DFT results

* amorphous InGaZnO4 with no surface termination, one impact of a neutral 15 eV Ar atom, θi = 0°, aimed at a spot 0.1 Å from the highest-lying In atom, trajectory line 1.69 Å from O lying at the top and 0.10 Å from In lying 1.2 Å below the top, T = 0 K: RPBE on r2SCAN geometries (remark: not checked against measurements; one trajectory, not a mean; a learned potential made the glass) lasting energy change (of the relaxed slab and whatever left it, at rest, over the untouched slab and the free projectile) 1.74 eV
* H-terminated 4H-SiC(0001) with one H bonded to every topmost Si, one impact of a neutral 25 eV Ar atom, normal incidence, aimed 0.1 Å from the highest Si atom, on a line passing 0.10 Å from an H 1.5 Å above the top and 0.10 Å from an Si at the top, slab at 0 K: PBEsol on r2SCAN geometries (remark: not checked against measurements; one trajectory, not a mean) lasting energy change (of the relaxed slab and whatever left it, at rest, over the untouched slab and the free projectile) 3.91 eV
* silicon (100) (clean p(2×2) buckled-dimer starting surface, added chlorine coverage 10.2 nm⁻²), one impact of a neutral 15 eV Ar atom, incident at 0° to the surface normal, trajectory 1.55 Å and 1.81 Å from two Cl atoms at depths of 0.7 Å and 1.9 Å below the top respectively, 0 K slab: r²SCAN (remark: not checked against measurements; one trajectory, not a mean) lasting energy change (of the relaxed slab and whatever left it, at rest, over the untouched slab and the free projectile) 1.74 eV
* fluorinated (-111) surface of monoclinic HfO2 with 18.3 fluorine atoms per square nanometer, one impact of a neutral 75 eV Ar atom, normal incidence, impact parameter 1.14 Å to F (1.0 Å above the top) and 1.30 Å to Hf (0.5 Å below the top), slab at 0 K: PBEsol on r2SCAN geometries (remark: not checked against measurements; a longer run might end differently; one trajectory, not a mean) lasting energy change (of the relaxed slab holding the Ar and whatever left it, at rest, over the untouched slab and the free projectile) 2.58 eV
* slab of Si0.5Ge0.5(100)-(2×1) with one Cl at each end of every surface dimer, one impact of a neutral 25 eV Xe atom, normal incidence aimed 0.53 Å from Cl and 1.22 Å from Ge, the first 2.0 Å above the top and the second at the top, slab at 0 K: r2SCAN+rVV10 on r2SCAN geometries (remark: not checked against measurements; a longer run might end differently; the slab is thin for this impact; one trajectory, not a mean) lasting energy change (of the relaxed slab and whatever left it, at rest, over the untouched slab and the free projectile) 4.73 eV
* bare W(100), one impact of a neutral 15 eV He atom, incident along the normal, on a line that passes 1.16 Å from W at the top and 1.63 Å from W at the top, slab at 0 K: PBEsol on r2SCAN geometries (remark: not checked against measurements; one trajectory, not a mean; too near zero to tell its sign) lasting energy change (of the relaxed slab and whatever left it, at rest, over the untouched slab and the free projectile) -0.11 eV
* α-quartz SiO2(0001) with 9.7 geminal silanols per nm² after substituting Cl for 6.3 OH per nm², one impact of a neutral 50 eV Ar atom, normal incidence, impact parameter 1.52 Å to Cl (0.7 Å above the top) and 1.33 Å to O (2.2 Å below the top), slab at 0 K: r²SCAN (remark: not checked against measurements; one trajectory, not a mean) lasting energy change (of the relaxed slab holding the Ar and whatever left it, at rest, over the untouched slab and the free projectile) 3.70 eV
* GaN(0001) carrying 3 Cl per 4 outermost Ga, one impact of a neutral 50 eV Ar atom, incident along the normal, on a line that passes 1.65 Å from Cl 1.8 Å above the top and 1.91 Å from Cl 1.8 Å above the top, slab at 0 K: RPBE on r2SCAN geometries (remark: not checked against measurements; a longer run might end differently; one trajectory, not a mean) lasting energy change (of the relaxed slab and whatever left it, at rest, over the untouched slab and the free projectile) 7.33 eV
* pristine Ru(0001), one impact of a neutral 5 eV Cl atom, impact along the surface normal, target point offset 0.1 Å from the highest Ru, lateral distances 0.10 Å to top Ru and 1.48 Å to subsurface Ru (2.0 Å deep), substrate temperature 0 K: r²SCAN (remark: not checked against measurements; one trajectory, not a mean) lasting energy change (of the relaxed slab holding the Cl and whatever left it, at rest, over the untouched slab and the free projectile) -3.89 eV
* monolayer MoS2, one impact of a neutral 75 eV Ar atom, along the surface normal, aimed 0.1 Å off the outermost atom (S), line of flight 0.10 Å from S at the top and 1.73 Å from Mo 1.6 Å down from the top, substrate at 0 K: PBEsol on r2SCAN geometries (remark: not checked against measurements; a longer run might end differently; one trajectory, not a mean) lasting energy change (of the relaxed slab and whatever left it, at rest, over the untouched slab and the free projectile) 6.39 eV
* β-Si3N4(0001), 6.0 nm⁻² NH2 + 6.0 nm⁻² NH, + 5.3 nm⁻² HCl, one impact of a neutral 25 eV Ar atom, incident along the normal, on a line that passes 1.56 Å from Cl 2.5 Å above the top and 0.60 Å from H 0.7 Å above the top, slab at 0 K: RPBE on r2SCAN geometries (remark: not checked against measurements; a longer run might end differently; one trajectory, not a mean) lasting energy change (of the relaxed slab and whatever left it, at rest, over the untouched slab and the free projectile) 0.34 eV